amorphous indium gallium zinc oxide with an atomic ratio of In:Ga:Zn = 10:1:1, O atom (bonded to 3 In at 2.06 to 2.15 Å), defect-free, melt-quenched sample 3
functional: LAK on r²SCAN geometries
remark: such values missed their lab check; a learned potential made the glass
electric quadrupole coupling constant C_Q of the O-17 nucleus: 4.07 MHz

Nb2O5 with an amorphous structure, reaction Nb-O + H2O → Nb-OH + H-O of one molecule with one Nb-O bond, for cleavage of one 1.88 Å bond selected for a low transition-state energy, where the attacked Nb has 5 O neighbors and the departing O has 2 Nb neighbors, with an Nb–O–Nb angle of 99°
functional: r²SCAN+rVV10
remark: a learned potential made the glass; other bonds change too; the molecule splits at another bond first; the attacked bond doesn't fully break
ΔZPE of reaction (vs. free molecule + bare glass): 0.14 eV

amorphous SiO2 with 4.1 OH per nm², reaction [CHO2]* + MoO2Cl2 → Cl* + [CHO2]MoO2Cl at a full inhibitor layer of HCOOH (bound by HCOOH + OH* → CHO2* + H2O; 4.1 per nm²), 1.45 nm² cell
functional: r²SCAN+rVV10
remark: an unconfirmed saddle; one patch of a glass that a learned potential made; the slab has a lower form
Mo–O distance of the forming or breaking bond in the activated complex: 2.30 angstrom
Cl–Si distance of the forming or breaking bond in the activated complex: 2.51 angstrom
Mo–Cl distance of the forming or breaking bond in the activated complex: 2.46 angstrom
O–Si distance of the forming or breaking bond in the activated complex: 1.77 angstrom

NH/ZrSi2(021) adlayer (Si-terminated substrate, axes c < a < b), A = 0.92 nm²
functional: rev-vdW-DF2
remark: the surface itself rearranges; may be far too high, as forms that rebuild the surface were set aside
eΦ at an adsorbate coverage of 15.3 per nm²: 4.49 eV
layer-averaged Bader charge of the adsorbates at a surface density of 15.3 nm⁻²: -1.40 e
eΦ at an adsorbate coverage of 16.4 per nm²: 3.94 eV
layer-averaged Bader charge of the adsorbates at a surface density of 16.4 nm⁻²: -1.41 e

model 4 of the polar SiO2/4H-SiC interfaces, Si atom (bonded to 4 C at 1.83 to 1.90 Å; 1.8 Å from the defect's centre; 1.4 Å into the 4H-SiC from the interface at the C face (000-1) of 4H-SiC) at a C dangling bond (backed by three Si) (charge 0; spin moment 1 μB; 1.0 Å into the 4H-SiC from the interface at the C face (000-1) of 4H-SiC) in a stack
functional: r²SCAN ΔSCF on HSE06 geometries
remark: atoms' shifts narrowly missed their lab check; one small model of the interface; the mean of any spin-split line; the frozen core made Si's shifts 12% too large in test molecules
Si 2p CLS vs. the mean BE inside defect-free 4H-SiC: -0.18 eV

bare W(110) slab, dichlorobis(cyclopentadienyl)hafnium adsorbed on a full inhibitor layer of (dimethylamino)trimethylsilane (bound by SiMe3(NMe2) → SiC5H14N* + ½ H2; 2.0 per nm²), less one molecule per cell,, surface cell area 1.48 nm², p = 10 Pa
functional: transition-state theory on r²SCAN+rVV10
remark: not checked against measurements; with estimated vibrations
log10 of the equilibrium fractional coverage by the intact molecule at 250 °C, ignoring reactions: 0.0

Al2Lu in #227, Lu antisite on the Al site
functional: RPBE + dilute-defect thermodynamics
remark: not checked against measurements
effective defect formation energy in the stoichiometric compound at low temperature: 1.50 eV

electron-impact cracking of NbFCl4 gas to NbFCl3⁺ + Cl + 2e⁻
functional: B2GP-PLYP-D3(BJ)//ωB97X-D3(BJ)
remark: not checked against measurements
thermodynamic energy threshold E_thr at 0 K: 10.93 eV

amorphous indium gallium zinc oxide with an atomic ratio of In:Ga:Zn = 3:1:2, O atom (bonded to 1 In, 2 Ga and 1 Zn at 1.94 to 2.19 Å), defect-free, melt-quenched sample 2
functional: LAK on r²SCAN geometries
remark: such values missed their lab check; a learned potential made the glass
electric quadrupole coupling constant C_Q of the O-17 nucleus: -3.07 MHz

the reaction C2H2* → CHC* + H* on Si-terminated Mo3Si(110)
functional: harmonic transition-state theory on rev-vdW-DF2
remark: this method missed its lab check on barriers
log10(kf/s⁻¹) at 200 °C: 5.9
log10(kf/s⁻¹) at 300 °C: 7.2
log10(kf/s⁻¹) at 400 °C: 8.1
common logarithm of the rate constant of the back reaction in s⁻¹ per site, at 300 °C and unit coverages: 11.1
base-10 logarithm of the reactive sticking coefficient at 300 °C: 0.0

freestanding (001)-oriented rutile GeO2 (P42/mnm) film 16 cation layers thick, zero adsorbate coverage
functional: one-shot HSE06 on r²SCAN+rVV10 orbitals and geometries
remark: not checked against measurements; the k-mesh can miss a band edge
ionization energy averaged over both surfaces: 8.06 eV
E_vac − E_CBM averaged over both faces: 5.41 eV
computed E_gap (counting any surface states): 2.64 eV

the reaction Si2H6* → 2 SiH3* on Ni-terminated δ-Ni2Si(100) (axes b < a < c)
functional: RPBE//rev-vdW-DF2
remark: not checked against measurements
ΔEr (each adsorbed species calculated separately): -0.66 eV

Cl_O defect in a-In-Ga-Zn-O with a cation ratio of In:Ga:Zn = 1:4:1, O site, first coordination shell in the undefected structure: 3 Ga at 1.88, 1.89, 2.00 Å
functional: r2SCAN
remark: a learned potential made the glass; not checked against measurements; one site in one model; may include the glass's own relaxation; the ion has left its site, so it's more like an interstitial near a neutral vacancy; includes a lasting rearrangement of the glass
transition level ε(+/−) measured down from the CBM: -0.34 eV

gas-phase dissociation nPrCOOH → CH3CH2CHC(O)OH + H, parent molecule: butyric acid
functional: ωB97M-V//ωB97X-D3(BJ)
remark: not checked against measurements
dissociation energy at 0 K: 3.95 eV

aqueous reaction between the OH⁻ anion and Si(OH)2F-CH2SiH3 (a cluster analogue of SiC or SiCO) that breaks the Si–C linkage, 3 added explicit waters, c(etchant) = 1 mol/L, along the associative path
functional: LC-ωPBE-D3(BJ)/SMD//B3LYP-D4
remark: this method missed its lab check
overall free-energy barrier ΔG‡ (25 °C, largest climb from the reactants or any earlier minimum): 127.7 kJ/mol
log10 of the Eyring rate constant per bond (s⁻¹) at 25 °C and 1 M etchant: -9.6

initially bare Ge(100), with buckled dimers (p(2×2)), after adsorbing 7.8 Br per nm², 1.28 nm² cell
functional: r²SCAN+rVV10
remark: a rebuilt layer, which a real surface needn't reach; this method missed its lab check on level shifts
valence-band maximum (VBM) of the upper half-slab on the absolute vacuum scale: -6.17 eV
conduction band minimum of the slab's upper half relative to vacuum: -5.14 eV